DFT results

orthorhombic Ge1 Si1 [#69], at 1 GPa by M06-SX → volume 21.9 Å³/atom
tetragonal Al2CO (aluminium monoxycarbide) [#122] by r2SCAN meta-GGA → volume 11.1 Å³/atom
monoclinic Al1 Ga1 I8 Li2 [#5], +1.5% [001] uniaxial strain, lateral dimensions fixed by SevenNet-l3i5 (machine-learned potential) → energy relative to the unstrained cell 0.192 meV/atom, uniaxial stress, positive in tension 0.087 GPa
MoMn3Ge2C2 [P3m1] by HSE06 hybrid DFT (remark: doubtful: the cell isn't fully relaxed) → net magnetic moment 1.28 μB/atom